Within r2SCAN, intrinsic part, bands filled at 300 K, La4Rh3Au (Pmm2) is found to have a r2SCAN spin Hall conductivity with spin polarization parallel to the spin current of 167 ħ/e S/cm and a r2SCAN SHC of 105 ħ/e S/cm.